Simulation summary

HSE run on AlMg2CuSe4 [I-42m] finished: calculated smallest direct band-gap energy Eg,dir = 2.72 eV, calculated SOC-corrected band gap = 2.67 eV
r²SCAN run on MnMgTe2 [I-42d] finished: atomic volume = 33 Å^3/atom
r2SCAN+rVV10 run on GeS2 [Ibam], (010) surface finished: surface formation energy = 0.1 J/m^2
r²SCAN run on Ni3La4Ge [Pmm2] finished: net magnetization = 0.0 μB/atom
r²SCAN run on Hf2Ni [I4/mcm] finished: net magnetization = 0.0 μB/atom
r²SCAN run on Sn2ScLi [P4/mmm] finished: net magnetization = 0.0 μB/atom
HSE run on CaTeO3 [P21] finished: calculated bandgap = 4.4 eV
r²SCAN run on ZnBa4 [I4/mmm] finished: atomic volume = 53 Å^3/atom
r²SCAN run on PtSmGe2 [Immm] finished: partial density of platinum d states at the Fermi energy = 0.159 per eV per Pt atom
PBEsol+DMFT at 600 K with a fixed double counting run on Zr3Ta2C5 [R-3m] finished: magnetic-ion share of the DMFT DOS at the gap edge where that share is smaller (0 if gapless or if a wide band sets the gap) = 0.00 %
r2SCAN+DMFT at 600 K with a fixed double counting, paramagnetic run on Nb3P [I-4] finished: paramagnetic DMFT band gap = 0.0 eV, DMFT mass enhancement 1/Z = 1.09, DMFT Sommerfeld coefficient per mole of formula units = 6.6 mJ/(mol K²), maximum instantaneous local moment along a single axis (DMFT) = 1.72 μB, maximum single-axis long-lived local moment of the paramagnetic phase from DMFT = 0.08 μB; vs experiment: Nb3P (Ti3P type (tP32), P42/n): band gap = 0 eV (a metal, no gap)
r²SCAN run on ThBi [Fm-3m] finished: atomic volume = 34 Å^3/atom